crystal; space group; functional; formation enthalpy [eV per atom]; expt.
Fr₃AuSn₄; Pmmn; r²SCAN; -0.4; -
TaMn2B4; Immm; r²SCAN; -0.6; -
Ni3Be2Sb2; R-3m; r²SCAN; -0.3; -
Tb₂ReOs₃; P6₃/mmc; PBE; -0.3; -
Sb₂O₃ (antimony sesquioxide); C2/m; PBE; -1.3; Sb4O6 (phase not stated): formation enthalpy = -1441 kJ/mol (298.15 K)
α-plumbous fluoride; -; r²SCAN+rVV10; -2.6; formation enthalpy = -664 kJ/mol, or -2.294 eV/atom (orthorhombic)
Hg3AsS4Br; P63mc; r²SCAN; -0.3; -
CaNi3Si2; P6/mmm; r²SCAN; -0.6; -